unfunctionalized (10-10) face of ZnO in the wurtzite structure, surface Zn atom (bonded to 3 O, and to O of the adsorbate; 0.1 Å above the adsorbate-free surface's top heavy atom) beside intact adsorbed HCOOH, surface concentration Γ = 0.75 nm⁻² by r²SCAN+rVV10 (remark: at best metastable, as a reacted form is lower) -> shortest bond length Zn-O 1.89 Å, longest bond length Zn-O 2.04 Å, bond length Zn-O (to the adsorbate) 1.97 Å